[TPSS] orthorhombic CoPd3Zr2Si4 (#21): density of states within about 0.4 eV of the Fermi level = 0.489 states/eV per atom, spin polarisation near the Fermi level = 2.95 %, largest spin moment on one atom = 0.875 μB